First-principles data

Crystal; Space group; Theory; Magnetic moment [μB/atom]
C16H12Cl4CuN2O5; P-1; r2SCAN+rVV10; 0.03
UI2Cl; Cmcm; r2SCAN+rVV10; 0.75
ScZrV2O6; P1; r2SCAN+U; 0.00
K4Mn3Cl10; I4/mmm; r2SCAN+U+rVV10; 0.00